Simulation summary

| Formula | Symmetry | Case | Method | Calculated band gap [eV] | experiment |
|---|---|---|---|---|---|
| Ca2MgPt2 | - | slab model of the (100) surface, ~9 Å thick, outermost Ca replaced by Ba | optB88-vdW | 0.00 | - |
| monoclinic BaWN3 (110) | No. 12 | 14.9 Å thick | HSE06 | 2.05 | - |
| monoclinic Ca3N2 (tricalcium dinitride) | No. 12 | (100) face, 12.1 Å thick | HSE06 | 1.16 | bulk Ca3N2 (α, anti-bixbyite, Ia-3): band gap 1.55 eV |
| orthorhombic ordered Mg0.4Cd0.6S0.6Se0.4 (100) | No. 44 | 4.2 Å thick | HISS | 3.48 | - |